Simulation summary

PBEsol predicts that a sodium-on-palladium substitution (Na_Pd) in B20 AlPd (substituted fraction x = 1/16) has a near-Fermi-level density of states (DOS, window half-width ≈ 0.4 eV) of 0.245 states/eV per atom.
r²SCAN gives a neutral B interstitial in ZrIrGa2 in Cmcm (32-atom cell) a max. displacement of host atoms of 0.457 Å.
LDA predicts that an atomically thin sheet of Nb₂PtS₄Se₂ in No. 12 (2-layer-thick film) has a near-Fermi-level density of states (DOS, window half-width ≈ 0.2 eV) of 0.189 states/eV per atom.
r²SCAN predicts that BaCaIr₂N₂ in No. 115 has a near-Fermi-level density of states (DOS, window half-width ≈ 0.4 eV) of 0.296 states/eV per atom.
revTPSS predicts that Cr₄GaW in No. 216 has a near-Fermi-level density of states (DOS, window half-width ≈ 0.4 eV) of 0.685 states/eV per atom.
HISS predicts that a (110)-oriented film of AgCuLa (around 8 Å in thickness, indices relative to the ordered structure's axes, outermost La exchanged for Sc) has a theoretical band gap Eg of 0.00 eV.
r²SCAN predicts that the (10-10) surface of Co₅Mo in No. 189 (t_film = 11.3 Å) (remark: doubtful) has a surface energy γ of 2.63 J/m2.
HSE06 predicts that the (11-20) surface of ordered Sc₂In₀.₅Al₀.₅ in No. 187 (t_film = 7.4 Å) (remark: doubtful: it includes the strain energy of another functional's geometry) has a surface energy γ of 1.27 J/m2.
PBEsol gives the (0001) surface of Rh₃Ru in No. 194 (t_film = 8.6 Å) a vacuum work function of 5.33 eV.
r²SCAN gives ordered CaAs₀.₂₅P₁.₇₅ in No. 8 (remark: doubtful: the cells may differ in a second way, such as a distortion that only some of them made, so their differences needn't come from the stated change) a bulk modulus of 57 GPa.
r²SCAN gives SbSc₄SnTe₂ in No. 10 a near-Fermi-level density of states (DOS, window half-width ≈ 0.4 eV) of 0.364 states/eV per atom.
r²SCAN predicts that Li substituting for Ti in Ti2AlN in P63/mmc (1 in 16) has a near-Fermi-level density of states (DOS, window half-width ≈ 0.4 eV) of 0.407 states/eV per atom.
OFR2 predicts that the (010) surface of In6Ga2Bi in C2/m (9.4 Å film) has a vacuum work function of 3.94 eV.
HSE06 gives Cd4HgS2Te2Se in Cm (remark: doubtful: it includes the strain energy of another functional's geometry) a ΔH_mix relative to Cd₄HgS₂Se₃ (Cm) and Cd₄HgS₂Te₃ (Cm) of -0.079 meV atom⁻¹.
mBEEF gives a neutral vacancy on the germanium sublattice (V_Ge) (site 3 of 3) in Ge₃Se₂Sn₂Te₃ in No. 160 (pure-element reservoirs, 40-atom supercell) (remark: doubtful: it includes the strain energy of another functional's geometry) an energy of formation of -0.23 eV.
HSE06 predicts that the (11-20) surface of MgN₂V in No. 166 (t_film = 8.7 Å) (remark: doubtful: it includes the strain energy of another functional's geometry) has a surface energy γ of 2.07 J/m2.
sX-LDA predicts that the (010) surface of Cd2HgSSe2 in Cmc21 (11.0 Å film) has a theoretical band gap Eg of 1.55 eV.
WC gives the (101) surface of HfNb2Si2 in P4/mbm (10.8 Å film) a vacuum work function of 3.52 eV.
r²SCAN gives a lead-on-antimony substitution (Pb_Sb) (site 4 of 4) in Sb₄Te₃ in No. 12 (substituted fraction x = 1/24) (remark: doubtful: it includes the strain energy of another functional's geometry) a substitution energy of -0.68 eV.
PBEsol gives the (110) surface of Co₃Ti₂Y in No. 123 (t_film = 4.2 Å) a near-Fermi-level density of states (DOS, window half-width ≈ 0.2 eV) of 0.957 states/eV per atom.
BEEF-vdW predicts that TiNiCuAl in Imm2 has a volume of 13.3 Å³/atom.
LDA gives a neutral vacancy on the nitrogen sublattice (V_N) (site 6 of 6) in AlIn₂N₃ in No. 8 (periodic cell with 36 atoms) a theoretical maximum gap around the Fermi energy of 1.249 eV and a theoretical highest occupied to lowest unoccupied eigenvalue gap of 0.000 eV.
PBEsol gives PbPt₃SbZn in No. 38 a theoretical band gap Eg of 0.00 eV.
r2SCAN+rVV10 gives a neutral vacancy on the calcium sublattice (V_Ca) in CaNiSi₃ in No. 107 (pure-element reservoirs, 25-atom supercell) an energy of formation of 3.33 eV.
PET-OMat-S (machine-learned potential) predicts that CoGe₄Hf₂Nb₂Ni in No. 8 has a bulk modulus of 164 GPa.
r²SCAN gives a cobalt-on-palladium substitution (Co_Pd) (site 1 of 4) in Ag₂MnPd₉ in No. 123 (substituted fraction x = 1/18) a near-Fermi-level density of states (DOS, window half-width ≈ 0.4 eV) of 0.736 states/eV per atom, a spin polarization near the Fermi level of -9.13 %, a M_tot per cell of 13.42 μ_B and a largest local spin magnetic moment μ_spin of 4.170 μ_B.
B3PW91 predicts that MgZn3S2Te2 in Pm has a theoretical maximum gap around the Fermi energy of 2.037 eV and a theoretical highest occupied to lowest unoccupied eigenvalue gap of 2.037 eV.
MS2 gives AgCa₂GaSe₄ in No. 121 (remark: doubtful: it includes the strain energy of another functional's geometry) a ΔHf of -1.09 eV/atom.
PBEsol predicts that MgHfZn2 in P4/mmm has a volume of 17.0 Å³/atom.
SG4 gives a silicon-on-aluminum substitution (Si_Al) (next to 8 Ir) in Al₅Ir₄Pt in No. 123 (substituted fraction x = 1/20) (remark: doubtful: it includes the strain energy of another functional's geometry) a substitution energy of 0.72 eV.
r²SCAN gives the (100) surface of LaMgNO in No. 29 (t_film = 11.4 Å) a valence band maximum below the vacuum level of 3.59 eV.
SOGGA predicts that Li2UTe3 in C2/m has a largest local spin magnetic moment μ_spin of 2.119 μ_B.